Simulation summary

Task: estimate the r2SCAN ΔSCF on r2SCAN+rVV10 geometries result for an N atom (in C2H6N; bonded to 2 C, and to Ir of the surface) of the adsorbed product of the step Ti(NMe2)3* → Ti(NMe2)2* + NMe2* (earlier: Ti(NMe2)4 dissociates at its bond to NMe2) on uncovered (111) face of iridium (coverage 0.98 per nm²) (remark: not checked against measurements; the product may have lower forms).
Answer: core-level N 1s binding-energy shift (relative to N bonded to 2 C and Ti in gaseous Ti(NMe2)4, after adding the adsorbate-free surface's work function) 0.08 eV, initial-state part of the N 1s shift (relative to N bonded to 2 C and Ti in gaseous Ti(NMe2)4, after adding the adsorbate-free surface's work function) 3.06 eV and final-state (screening) part of the N 1s shift (relative to N bonded to 2 C and Ti in gaseous Ti(NMe2)4, after adding the adsorbate-free surface's work function) -2.98 eV

Task: estimate the HSE06 ΔSCF on r2SCAN+rVV10 geometries result for an N atom (in a molecule with no bond to the surface; bonded to 2 C and Hf; accepting an H bond from N; one of 4 alike) of intact adsorbed Hf(NMe2)4 on β-Si3N4(0001) (6.0 NH2/nm², 6.0 NH/nm²) (coverage 0.67 per nm²) (remark: not checked against measurements).
Answer: core-level N 1s binding-energy shift (relative to N bonded to 2 C and Hf in gaseous Hf(NMe2)4) -0.69 eV

Q: What does HSE06 ΔSCF on r2SCAN+rVV10 geometries give for an N atom (in C12H29N3Ta; bonded to 2 C and Ta, and to Ga of the surface) of the adsorbed product of the step O-H* + Ta(NtBu)(NEt2)3 → O-Ta(NtBu)(NEt2)2* + HNEt2 on InGaZnO4 (amorphous, 6.9 surface OH per nm²) (coverage 0.86 per nm²) (remark: not checked against measurements; one small patch, and a learned potential made the glass; the surface is metastable, as it has a lower form; the product may have lower forms)?
A: The core-level N 1s binding-energy shift (relative to N bonded to 2 C and Ta in gaseous Ta(NtBu)(NEt2)3) is 0.57 eV.

Q: What does HSE06 ΔSCF on r2SCAN geometries give for N on P's site next to a vacancy of P in zinc-blende InP (space group F-43m) (charge -1, atom: N with 4 In at 2.22 to 2.28 Å, part of the defect) (remark: such values missed their lab check; one k-point can split like atoms by about 0.3 eV)?
A: The core-level N 1s binding-energy shift (relative to N on P's site at charge 0) is -0.51 eV.

Task: estimate the HSE06 ΔSCF on r2SCAN+rVV10 geometries result for an N atom (bonded to 2 C and Hf, and to La of the surface; one of 3 alike) of intact adsorbed Hf(NMe2)4 on bare hexagonal La2O3(0001) (coverage 0.83 per nm²) (remark: not checked against measurements; a little less sure, as it converged slowly).
Answer: core-level N 1s binding-energy shift (relative to N bonded to 2 C and Hf in gaseous Hf(NMe2)4) -0.53 eV

Task: estimate the HSE06 ΔSCF result for an N atom (bonded to 3 Si at 1.73 to 1.77 Å; 3.2 Å from the defect's centre; 5.2 Å into the amorphous Si3N4 from the other interface) at a Si dangling bond (backed by three N) (charge -1; 5.4 Å into the amorphous Si3N4 from the interface) in a stack of SiO2/Si3N4 (model 2) (remark: atoms' shifts narrowly missed their lab check; one small model of the interface; the defect has rebonded away from its first site).
Answer: core-level N 1s binding-energy shift (relative to the mean line inside the amorphous Si3N4 without the defect) 0.17 eV

Task: estimate the r2SCAN ΔSCF on r2SCAN+rVV10 geometries result for an N atom (in C4H12N2Sn; bonded to 2 C and Sn; accepting an H bond from O) of the adsorbed product of the step O-H* + O-Sn(NMe2)3* → (O)2Sn(NMe2)2* + HNMe2 (earlier: Sn(NMe2)4 binds at O-H and loses NMe2 as HNMe2) on hydroxylated rutile SnO2(110) with surface densities of 4.7 terminal and 4.7 bridging OH per nm² (coverage 0.78 per nm²) (remark: not checked against measurements; the product may have lower forms).
Answer: core-level N 1s binding-energy shift (relative to N bonded to 2 C and Sn in gaseous Sn(NMe2)4) 0.79 eV, initial-state part of the N 1s shift (relative to N bonded to 2 C and Sn in gaseous Sn(NMe2)4) 1.92 eV and final-state (screening) part of the N 1s shift (relative to N bonded to 2 C and Sn in gaseous Sn(NMe2)4) -1.13 eV

Task: estimate the r2SCAN ΔSCF on r2SCAN+rVV10 geometries result for an N atom (in C10H30N5Ta; bonded to 2 C and Ta, and to Hf of the surface; N-C 1.47 Å, N-Ta 2.32 Å, N-surface Hf 2.16 Å) of reacted Ta(NMe2)5 (split into C8H24N4Ta (on Hf and O) and C2H6N (on Hf)) on HfO2(001) (monoclinic, clean surface) (coverage 0.95 per nm²) (remark: not checked against measurements; the surface is metastable, as it has a lower form; includes a rearrangement of the slab; other products may be lower).
Answer: core-level N 1s binding-energy shift (relative to N bonded to 2 C and Ta in gaseous Ta(NMe2)5, a mean over 5 such atoms) 0.67 eV, initial-state part of the N 1s shift (relative to N bonded to 2 C and Ta in gaseous Ta(NMe2)5, a mean over 5 such atoms) 1.61 eV and final-state (screening) part of the N 1s shift (relative to N bonded to 2 C and Ta in gaseous Ta(NMe2)5, a mean over 5 such atoms) -0.94 eV